{"formula": "Zr2Ir2NiCuAl2", "sg": "P-4m2, tetragonal", "case": "neutral Ir antisite on the Al site (Ir_Al), 32-atom cell, from the pure elements", "xc": "LDA", "remark": "doubtful: it includes the strain energy of another functional's geometry", "formation energy [eV]": 1.41}
{"formula": "SrAu2AgZn2", "sg": "P-3m1, trigonal", "case": "neutral Sr vacancy (V_Sr), 36-atom cell, from the pure elements", "xc": "vdW-DF2", "remark": "doubtful: it includes the strain energy of another functional's geometry", "formation energy [eV]": 2.47}
{"formula": "Ta3Nb2Mo2P7", "sg": "P3m1", "case": "neutral P vacancy (site 6 of 7), 42-atom cell, from the pure elements", "xc": "r2SCAN+SOC", "remark": "doubtful: it includes the strain energy of another functional's geometry", "formation energy [eV]": 4.38}
{"formula": "Ti2TaNi2Al5", "sg": "P4/mbm, tetragonal", "case": "neutral Ta antisite on the Ni site (Ta_Ni), 40-atom cell, from the pure elements", "xc": "HSE06", "remark": "doubtful: it includes the strain energy of another functional's geometry", "formation energy [eV]": 2.65}